DFT results

| Compound | Space group | System | Method | Density of states within about 0.4 eV of the Fermi level [states/eV per atom] |
|---|---|---|---|---|
| Ca2Pd3Sn2 | R3m | - | MS0 | 0.491 |
| Zr3Ni4Si2 | P31m | - | HSE06 hybrid DFT | 0.550 |
| Zr5Te6 | P-3m1 | substitutional molybdenum on the zirconium site (site 2 of 4), 1 in 15 | WC | 0.665 |
| Mg3Sc2Au2Zn | P-4m2 | neutral Au-on-Sc antisite, 32-atom cell | MS-B86bl | 0.495 |